First-principles data

* Fr2Hg3Ge2S8 (P-1): r²SCAN+rVV10 mean Bader basin volume V_Bader of Fr 41.9 Å³, mean Bader basin volume V_Bader of Hg 25.2 Å³, mean Bader basin volume V_Bader of Ge 12.6 Å³, mean Bader basin volume V_Bader of S 30.0 Å³
* Rb3NpPu2S6 (C2/m): r²SCAN+rVV10 mean Bader basin volume V_Bader of Rb 27.8 Å³, mean Bader basin volume V_Bader of Np 21.3 Å³, mean Bader basin volume V_Bader of Pu 21.0 Å³, mean Bader basin volume V_Bader of S 32.5 Å³
* Zr2TiRu3 (P4/mmm): r²SCAN mean Bader basin volume V_Bader of Zr 12.8 Å³, mean Bader basin volume V_Bader of Ti 9.7 Å³, mean Bader basin volume V_Bader of Ru 21.0 Å³
* Hf2ZrN (Pnna): r²SCAN mean Bader basin volume V_Bader of Hf 20.3 Å³, mean Bader basin volume V_Bader of Zr 18.4 Å³, mean Bader basin volume V_Bader of N 11.8 Å³
* Ca2Rh4InSn3 (P-4m2): r²SCAN mean Bader basin volume V_Bader of Ca 14.6 Å³, mean Bader basin volume V_Bader of Rh 24.0 Å³, mean Bader basin volume V_Bader of In 20.3 Å³, mean Bader basin volume V_Bader of Sn 22.4 Å³
* Ta2MoTe6 (Cm): r²SCAN+rVV10 mean Bader basin volume V_Bader of Ta 15.8 Å³, mean Bader basin volume V_Bader of Mo 16.8 Å³, mean Bader basin volume V_Bader of Te 31.9 Å³
* Rb2GeCl2F4 (C2/m): r²SCAN mean Bader basin volume V_Bader of Rb 26.6 Å³, mean Bader basin volume V_Bader of Ge 6.4 Å³, mean Bader basin volume V_Bader of Cl 30.4 Å³, mean Bader basin volume V_Bader of F 16.3 Å³
* C19H17ClO2 (P-1): r²SCAN+rVV10 mean Bader basin volume V_Bader of C 9.5 Å³, mean Bader basin volume V_Bader of H 6.5 Å³, mean Bader basin volume V_Bader of O 16.1 Å³, mean Bader basin volume V_Bader of Cl 30.4 Å³
* Li2Sb(CO3)(PO4) (P21/m): r²SCAN mean Bader basin volume V_Bader of Li 3.6 Å³, mean Bader basin volume V_Bader of Sb 19.6 Å³, mean Bader basin volume V_Bader of C 3.4 Å³, mean Bader basin volume V_Bader of P 2.8 Å³, mean Bader basin volume V_Bader of O 16.7 Å³
* Ta4Cr3 (P6/mmm): r²SCAN mean Bader basin volume V_Bader of Ta 16.9 Å³, mean Bader basin volume V_Bader of Cr 13.5 Å³
* Ca2PdCu3Sb4 (P-4m2): r²SCAN mean Bader basin volume V_Bader of Ca 15.2 Å³, mean Bader basin volume V_Bader of Pd 21.8 Å³, mean Bader basin volume V_Bader of Cu 16.8 Å³, mean Bader basin volume V_Bader of Sb 28.8 Å³
* Tl3BiSb2Te6 (C2/m): r²SCAN+rVV10 mean Bader basin volume V_Bader of Tl 31.3 Å³, mean Bader basin volume V_Bader of Bi 27.0 Å³, mean Bader basin volume V_Bader of Sb 25.8 Å³, mean Bader basin volume V_Bader of Te 38.8 Å³
* Cs3Fe2I8 (C2/m): r²SCAN+U+rVV10 mean Bader basin volume V_Bader of Cs 42.0 Å³, mean Bader basin volume V_Bader of Fe 15.0 Å³, mean Bader basin volume V_Bader of I 55.0 Å³
* Nb15Mo (Cmmm): r²SCAN mean Bader basin volume V_Bader of Nb 17.7 Å³, mean Bader basin volume V_Bader of Mo 19.7 Å³
* AuSe4S2Cl2 (P-1): r²SCAN+rVV10 mean Bader basin volume V_Bader of Au 22.5 Å³, mean Bader basin volume V_Bader of Se 24.3 Å³, mean Bader basin volume V_Bader of S 27.1 Å³, mean Bader basin volume V_Bader of Cl 28.2 Å³
* Rb2NbCl4F2 (C2/m): r²SCAN+rVV10 mean Bader basin volume V_Bader of Rb 26.5 Å³, mean Bader basin volume V_Bader of Nb 11.4 Å³, mean Bader basin volume V_Bader of Cl 31.6 Å³, mean Bader basin volume V_Bader of F 17.3 Å³
* RbP3O8 (P-3): r²SCAN mean Bader basin volume V_Bader of Rb 27.1 Å³, mean Bader basin volume V_Bader of P 2.7 Å³, mean Bader basin volume V_Bader of O 14.5 Å³
* Ti3S (I-4): r²SCAN mean Bader basin volume V_Bader of Ti 13.5 Å³, mean Bader basin volume V_Bader of S 19.3 Å³
* GaAlS3 (Pnma): r²SCAN mean Bader basin volume V_Bader of Ga 12.4 Å³, mean Bader basin volume V_Bader of Al 4.7 Å³, mean Bader basin volume V_Bader of S 28.6 Å³
* CrNi4Pt7 (P-1): r²SCAN mean Bader basin volume V_Bader of Cr 9.4 Å³, mean Bader basin volume V_Bader of Ni 10.3 Å³, mean Bader basin volume V_Bader of Pt 16.5 Å³
* Sr4CoIr3O12 (P-1): r²SCAN+U mean Bader basin volume V_Bader of Sr 15.4 Å³, mean Bader basin volume V_Bader of Co 8.2 Å³, mean Bader basin volume V_Bader of Ir 11.5 Å³, mean Bader basin volume V_Bader of O 11.8 Å³
* V2Rh (C2/m): r²SCAN mean Bader basin volume V_Bader of V 11.1 Å³, mean Bader basin volume V_Bader of Rh 18.4 Å³
* Ba3Pd4In7 (C2/m): r²SCAN mean Bader basin volume V_Bader of Ba 26.1 Å³, mean Bader basin volume V_Bader of Pd 25.5 Å³, mean Bader basin volume V_Bader of In 24.9 Å³
* C15 GdRh2: r²SCAN mean Bader basin volume V_Bader of Gd 16.4 Å³, mean Bader basin volume V_Bader of Rh 18.4 Å³
* Ag2Au3S3 (C2): r²SCAN+rVV10 mean Bader basin volume V_Bader of Ag 18.8 Å³, mean Bader basin volume V_Bader of Au 24.9 Å³, mean Bader basin volume V_Bader of S 21.0 Å³
* Rh7Ir2 (P-31m): r²SCAN mean Bader basin volume V_Bader of Rh 13.5 Å³, mean Bader basin volume V_Bader of Ir 14.9 Å³
* YbMgGe (Pnma): r²SCAN mean Bader basin volume V_Bader of Yb 18.5 Å³, mean Bader basin volume V_Bader of Mg 7.5 Å³, mean Bader basin volume V_Bader of Ge 40.9 Å³
* Y2NiGa8 (P4/mmm): r²SCAN mean Bader basin volume V_Bader of Y 14.9 Å³, mean Bader basin volume V_Bader of Ni 14.2 Å³, mean Bader basin volume V_Bader of Ga 19.0 Å³
* Ta2NbMo5 (I4/mmm): r²SCAN mean Bader basin volume V_Bader of Ta 15.4 Å³, mean Bader basin volume V_Bader of Nb 14.4 Å³, mean Bader basin volume V_Bader of Mo 17.2 Å³
* YHf3Rh4 (R-3m): r²SCAN mean Bader basin volume V_Bader of Y 15.5 Å³, mean Bader basin volume V_Bader of Hf 13.7 Å³, mean Bader basin volume V_Bader of Rh 23.0 Å³
* Mg2Pd3Hg (Cmmm): r²SCAN mean Bader basin volume V_Bader of Mg 5.6 Å³, mean Bader basin volume V_Bader of Pd 22.0 Å³, mean Bader basin volume V_Bader of Hg 20.2 Å³
* C19H15O2P (P-1): r²SCAN+rVV10 mean Bader basin volume V_Bader of C 10.9 Å³, mean Bader basin volume V_Bader of H 6.4 Å³, mean Bader basin volume V_Bader of P 16.3 Å³, mean Bader basin volume V_Bader of O 16.6 Å³